Computed values

## Mn$_{3}$RhPd$_{12}$ [P4/mmm, No. 123]
r²SCAN results
ΔH$_{f}$: -0.26 eV/atom